First-principles data

According to r2SCAN meta-GGA, HoB12H12 (C2/c) has a conduction-band effective mass of 1.70 m_0.
According to r²SCAN+rVV10, Ac$_3$LaCs$_4$S$_8$ (R-3m) has a conduction-band effective mass of 0.58 m_0.
According to r²SCAN+rVV10, ThBaSb$_2$ (R-3m) has a conduction-band effective mass of 0.25 m_0.
According to r2SCAN meta-GGA, InAl3(BO3)4 (R32) has a conduction-band effective mass of 0.59 m_0.
At the r2SCAN meta-GGA level, Ca2MgWO6 (I4/m) shows a conduction-band effective mass of 1.60 m_0.
At the r2SCAN meta-GGA level, pyrochlore cadmium pyrotantalate shows a conduction-band effective mass of 0.36 m_0.
At the r2SCAN meta-GGA level, ZnLi$_{10}$P$_4$S$_{16}$ (P1) shows a conduction-band effective mass of 1.20 m_0.
At the r2SCAN meta-GGA level, KIF2 (R-3m) shows a conduction-band effective mass of 0.88 m_0.
According to r2SCAN meta-GGA, BiYSrBaO$_6$ (F-43m) has a conduction-band effective mass of 0.50 m_0.
According to r2SCAN meta-GGA, NpLi$_2$GeSe$_4$ (P2/m) has a conduction-band effective mass of 7.20 m_0.
According to r²SCAN+rVV10, Ca₂AsBr (C2/c, No. 15) has a conduction-band effective mass of 0.45 m_0.
According to r2SCAN meta-GGA, CuScF5 (C2/c) has a conduction-band effective mass of 35.00 m_0.
At the r²SCAN+rVV10 level, CrCuBaTe$_3$ (P2$_1$/m) shows a conduction-band effective mass of 1.60 m_0.
According to r²SCAN+rVV10, HgRb$_2$GeBr$_6$ (R-3) has a conduction-band effective mass of 0.24 m_0.
At the r²SCAN+rVV10 level, AuLi$_4$I$_5$ (R3m) shows a conduction-band effective mass of 0.28 m_0.
According to r²SCAN+rVV10, AgI4 (P1) has a conduction-band effective mass of 0.71 m_0.
At the r²SCAN+rVV10 level, C₂₄H₂₀AlCl₄P (I4̄) shows a conduction-band effective mass of 7.60 m_0.
According to r2SCAN meta-GGA, Cr$_2$AgK$_3$O$_8$ (P-3m1) has a conduction-band effective mass of 7.80 m_0.
At the r²SCAN+U level, NaMnO2 (Pmmn) shows a conduction-band effective mass of 1.60 m_0.
At the r²SCAN+rVV10 level, HfSrCl$_6$ (R-3) shows a conduction-band effective mass of 3.20 m_0.
According to r²SCAN+rVV10, GaBa$_2$SiP (P2$_1$/m) has a conduction-band effective mass of 0.46 m_0.
At the r2SCAN meta-GGA level, KEr₂CuS₄ (Cmcm, No. 63) shows a conduction-band effective mass of 0.64 m_0.
At the r2SCAN meta-GGA level, AcUN3 (Pm-3m) shows a conduction-band effective mass of 4.80 m_0.
According to r²SCAN+rVV10, Sn$_3$Bi$_2$S$_8$ (C2/m) has a conduction-band effective mass of 0.71 m_0.
At the r2SCAN meta-GGA level, TiCr$_2$S$_4$ (Cm) shows a conduction-band effective mass of 2.50 m_0.
According to r²SCAN+rVV10, Na4PoS (I41/amd) has a conduction-band effective mass of 0.23 m_0.
According to r2SCAN meta-GGA, IrAsP (P21/c) has a conduction-band effective mass of 1.10 m_0.
According to r²SCAN+rVV10, C$_8$H$_6$N$_2$S$_6$ (P2$_1$/c) has a conduction-band effective mass of 0.87 m_0.
According to r²SCAN+rVV10, C$_4$H$_6$O$_2$N$_2$ (Pc) has a conduction-band effective mass of 3.50 m_0.
At the r²SCAN+rVV10 level, C11H8N3NiS4 (P-1) shows a conduction-band effective mass of 22.00 m_0.
At the r²SCAN+rVV10 level, AlBa$_3$P$_3$ (Pnma) shows a conduction-band effective mass of 0.41 m_0.
According to r²SCAN+U, hexagonal rubidium hexafluoromanganate(IV) has a conduction-band effective mass of 14.00 m_0.